Q: What does SevenNet-0 (machine-learned potential) give for orthorhombic Mo$_{3}$Nb$_{2}$Ta (Pmma)?
A: The atomic volume is 17.0 Å^3/atom.

Task: estimate the PBEsol result for La2BiSbO8 (C2).
Answer: reflectance at 589 nm 19.74 %, refractive index at 589 nm 2.540, k (589 nm) 0.356, refractive index at 193 nm 2.469 and k (193 nm) 1.007

Q: What does HSEsol give for a (110) slab of tetragonal In$_{3}$Ti$_{2}$ (P4/m) (t$_{film}$ = 9.5 Å)?
A: The calculated electronic band gap is 0.00 eV.

Q: What does SevenNet-0 (machine-learned potential) give for Mg4Pt2InAl (P-6m2)?
A: The min. optical phonon freq. at Γ (imag. as negative) is 54.63 cm⁻¹.

Q: What does r2SCAN+D3(BJ)-ATM give for tetragonal NbZr$_{2}$HfN$_{4}$ (P4/mmm)?
A: The DOS near E$_{F}$ (about ±0.2 eV) is 0.312 states/eV per atom.

Task: estimate the r2SCAN result for GaB2P2Sb (P3m1).
Answer: calculated largest eigenvalue gap in the neighborhood of the Fermi level 0.433 eV and calculated E$_{gap}$ (HOMO-LUMO) 0.433 eV

Q: What does r2SCAN+SOC give for monoclinic CuPd$_{6}$As (C2/m)?
A: The DOS near E$_{F}$ (about ±0.4 eV) is 0.675 states/eV per atom.

Q: What does HSE06 give for GaNbO4 (P2/c)?
A: The unit-cell parameter a is 4.602 Å, the b lattice parameter is 5.570 Å, the lattice parameter c is 4.940 Å, the mass density is 5.944 g/cm3, the ⟨d$_{NN}$⟩ is 1.913 Å and the β (conventional cell) is 90.64 °.

Task: estimate the r2SCAN result for tetragonal uranium(IV) silicate (USiO$_{4}$) (I4$_{1}$/a) (remark: doubtful).
Answer: DOS near E$_{F}$ (about ±0.4 eV) 0.352 states/eV per atom and spin polarization around the Fermi energy 100 %

Q: What does r2SCAN give for a neutral missing copper atom (v$_{\mathrm{Cu}}$) (site 2 of 2) in tetragonal AlCu$_{3}$S$_{4}$ (I-42m) (vs. pure elements, 40 atoms/cell)?
A: The E$_{form}$ is 1.88 eV.

Q: What does r2SCAN give for a neutral C vacancy (next to 1 Mo, 2 Nb and 3 Ta) in Ta4NbMo2C7 (Cm) (42-atom cell)?
A: The average nearest-neighbor outward relaxation at the defect site is 0.103 Å and the largest displacement of a host atom is 0.179 Å.

Task: estimate the PBEsol+DMFT result for a neutral Ge vacancy in Mn5B2Ge (Fmmm) (32-atom cell).
Answer: highest long-lived on-site d-electron moment in the paramagnetic (PM) phase 1.886 Bohr magnetons and max. d-shell μ$_{inst}$ 2.631 Bohr magnetons